Simulation summary

Formula, Theory, Remark, Refractive index n at λ = 1550 nm
"Se-As-Ge-S glass (28 at.% As, 8 at.% Ge and 5 at.% S, balance Se)", r²SCAN with HSE06's shift, a learned potential made the glass, 2.666